DFT-PBEsol gives HfRuRhGa (F-43m, cubic) ((001) biaxial strain, ε∥ = +4.5%, ε⊥ = 0) a N(E) within ~0.2 eV of EF of 0.151 states/eV per atom, an average vF of 3.974 10⁵ m/s, a ΔE vs. the undeformed cell of 84.05 meV atom⁻¹ and a mean in-plane stress (negative in compression) of 18.04 GPa.
DFT (r2SCAN) predicts that cubic BaFeO3 (Pm-3m, cubic) (at 3 gigapascals) has a N(E) within ~0.2 eV of EF of 0.128 states/eV per atom, a spin polarisation in the vicinity of the Fermi level of 64.64 % and a largest atomic spin magnetic moment of 3.380 μ_B.